Simulation summary

According to scalar-relativistic Hartree-Fock, an isolated pair of neutral Ne and Ni atoms (lowest electronic state found, head-on collision, by centre-of-mass energy) (remark: not checked against measurements) has a distance of closest approach (at 1000 eV) of 0.4084 Å and a distance of closest approach (at 3000 eV) of 0.2655 Å.
According to scalar-relativistic r2SCAN, a neutral C atom interacting with a neutral Rh atom in vacuum (lowest-energy state found, zero impact parameter, as a function of c.m. collision energy) (remark: not checked against measurements) has a distance of closest approach (at 1 eV) of 1.224 Å, a distance of closest approach (at 3 eV) of 1.189 Å, a distance of closest approach (at 10 eV) of 1.104 Å, a distance of closest approach (at 30 eV) of 0.973 Å, a distance of closest approach (at 100 eV) of 0.791 Å and a distance of closest approach (at 300 eV) of 0.610 Å.
According to scalar-relativistic ωB97M-V, a neutral Ne atom interacting with a neutral Ba atom in vacuum (lowest-energy state found, zero impact parameter, as a function of c.m. collision energy) (remark: not checked against measurements) has a distance of closest approach (at 1000 eV) of 0.510 Å.
According to scalar-relativistic r2SCAN, a neutral Cr atom interacting with a neutral Ba atom in vacuum (lowest-energy state found, zero impact parameter, as a function of c.m. collision energy) (remark: not checked against measurements) has a distance of closest approach (at 1 eV) of 2.151 Å, a distance of closest approach (at 3 eV) of 1.919 Å, a distance of closest approach (at 10 eV) of 1.642 Å, a distance of closest approach (at 30 eV) of 1.389 Å, a distance of closest approach (at 100 eV) of 1.105 Å and a distance of closest approach (at 300 eV) of 0.863 Å.
At the scalar-relativistic Hartree-Fock level, an isolated pair of neutral Ar and Cs atoms (lowest electronic state found, head-on collision, by centre-of-mass energy) (remark: not checked against measurements) shows a distance of closest approach (at 1 eV) of 2.744 Å, a distance of closest approach (at 3 eV) of 2.379 Å, a distance of closest approach (at 10 eV) of 1.976 Å, a distance of closest approach (at 30 eV) of 1.595 Å, a distance of closest approach (at 100 eV) of 1.202 Å and a distance of closest approach (at 300 eV) of 0.882 Å.
According to scalar-relativistic LDA, a neutral P atom interacting with a neutral Bi atom in vacuum (lowest-energy state found, zero impact parameter, as a function of c.m. collision energy) (remark: not checked against measurements) has a distance of closest approach (at 300 eV) of 0.849 Å, a distance of closest approach (at 1000 eV) of 0.607 Å and a distance of closest approach (at 3000 eV) of 0.4217 Å.
At the scalar-relativistic LDA level, a neutral Na atom interacting with a neutral Ge atom in vacuum (lowest-energy state found, zero impact parameter, as a function of c.m. collision energy) (remark: not checked against measurements) shows a distance of closest approach (at 1 eV) of 1.873 Å, a distance of closest approach (at 3 eV) of 1.710 Å, a distance of closest approach (at 10 eV) of 1.424 Å, a distance of closest approach (at 30 eV) of 1.137 Å, a distance of closest approach (at 100 eV) of 0.876 Å and a distance of closest approach (at 300 eV) of 0.662 Å.
According to scalar-relativistic r2SCAN, a neutral O atom interacting with a neutral Ta atom in vacuum (lowest-energy state found, zero impact parameter, as a function of c.m. collision energy) (remark: not checked against measurements; lacks spin-orbit coupling, which matters here) has a distance of closest approach (at 1 eV) of 1.289 Å, a distance of closest approach (at 3 eV) of 1.261 Å, a distance of closest approach (at 10 eV) of 1.185 Å, a distance of closest approach (at 30 eV) of 1.055 Å and a distance of closest approach (at 100 eV) of 0.861 Å.
According to scalar-relativistic ωB97M-V, a neutral K atom interacting with a neutral Sb atom in vacuum (lowest-energy state found, zero impact parameter, as a function of c.m. collision energy) (remark: not checked against measurements) has a distance of closest approach (at 1000 eV) of 0.601 Å and a distance of closest approach (at 3000 eV) of 0.4072 Å.
At the scalar-relativistic r2SCAN level, a neutral Br atom interacting with a neutral In atom in vacuum (lowest-energy state found, zero impact parameter, as a function of c.m. collision energy) (remark: not checked against measurements) shows a distance of closest approach (at 1 eV) of 1.880 Å, a distance of closest approach (at 3 eV) of 1.810 Å, a distance of closest approach (at 10 eV) of 1.651 Å, a distance of closest approach (at 30 eV) of 1.432 Å, a distance of closest approach (at 100 eV) of 1.151 Å and a distance of closest approach (at 300 eV) of 0.912 Å.
According to scalar-relativistic MP2, an isolated pair of neutral O and Kr atoms (lowest electronic state found, head-on collision, by centre-of-mass energy) (remark: not checked against measurements) has a distance of closest approach (at 1000 eV) of 0.4199 Å and a distance of closest approach (at 3000 eV) of 0.2717 Å.
According to scalar-relativistic PBE0, a neutral Ne atom interacting with a neutral Ir atom in vacuum (lowest-energy state found, zero impact parameter, as a function of c.m. collision energy) (remark: not checked against measurements; lacks spin-orbit coupling, which matters here) has a distance of closest approach (at 1 eV) of 2.066 Å, a distance of closest approach (at 3 eV) of 1.750 Å, a distance of closest approach (at 10 eV) of 1.456 Å, a distance of closest approach (at 30 eV) of 1.218 Å and a distance of closest approach (at 100 eV) of 0.961 Å.